{"compound": "YAM", "space_group": "P2₁/c", "system": "magnesium replacing yttrium (Mg_Y), Wyckoff 4e, x = 0.41, y = 0.63, z = 0.06", "method": "r2SCAN with HSE06 band edges", "remark": "further charges may be stable", "ε(0/−1) − Ev [eV]": 1.56, "Ec − ε(0/−1) [eV]": 4.56}
{"compound": "AgHg₂AlS₄", "space_group": "I4̄2m", "system": "nitrogen replacing sulfur (N_S)", "method": "DD-RSH-CAM", "remark": "further charges may be stable", "ε(+1/−1) − Ev [eV]": 0.83, "Ec − ε(+1/−1) [eV]": 1.17}
{"compound": "WZ indium phosphide", "system": "indium self-interstitial (Inᵢ)", "method": "r2SCAN+rVV10 with HSE06 band edges", "ε(+2/+1) − Ev [eV]": 0.25, "Ec − ε(+2/+1) [eV]": 1.23, "ε(+1/0) − Ev [eV]": 1.47, "Ec − ε(+1/0) [eV]": 0.01}
{"compound": "MgCd₂ZnSe₄", "space_group": "I4̄", "system": "selenium-site vacancy (V_Se)", "method": "r2SCAN+rVV10 with HSE06 band edges", "remark": "further charges may be stable", "ε(+2/0) − Ev [eV]": 1.07, "Ec − ε(+2/0) [eV]": 1.16}